Simulation summary

HSE06 predicts that Mg on In's site next to a vacancy of P in zinc-blende InP in F-43m (charge +1, spin 1/2, about C3v symmetry, nucleus: P with 4 In at 2.55 to 2.56 Å, 6.31 Å from the atom with the most spin, mean of 6 alike) (remark: this charge is never the stable one; the isotropic part lacks core polarization) has an isotropic ³¹P hyperfine coupling a of 13.7 MHz and an axial ³¹P hyperfine coupling b (A∥ = a + 2b) of 1.21 MHz.
HSE06 gives a pair made of a gallium vacancy and oxygen on the phosphorus site in zincblende gallium phosphide in F-43m (charge -1, spin 1/2, about C1 symmetry, nucleus: P with 3 Ga at 2.32 to 2.36 Å, 3.44 Å from the atom with the most spin) (remark: the isotropic part lacks core polarization) an isotropic ³¹P hyperfine coupling a of 450 MHz and an axial ³¹P hyperfine coupling b (A∥ = a + 2b) of 90.7 MHz.
DD-PBE0 on HSE06 geometries gives a pair made of phosphorus on the silicon site and phosphorus on the silicon site in disilicon dinitride oxide in Cmc2<sub>1</sub> (charge +1, spin 1/2, about C1 symmetry, nucleus: P with 1 O at 1.50 Å and 3 N at 1.66 Å, part of the defect, 3.44 Å from the atom with the most spin) (remark: this charge is never the stable one; the isotropic part lacks core polarization) an isotropic ³¹P hyperfine coupling a of 44.5 MHz and an axial ³¹P hyperfine coupling b (A∥ = a + 2b) of 9.52 MHz.